At the PET-OMat-S (machine-learned potential) level, NiHfSi₃ [Cmmm] shows an average volume per atom of 15 Å³/atom.
At the PBEsol level, Ni₅Lu [P6/mmm] shows a net magnetization of 0.2 Bohr magnetons per atom.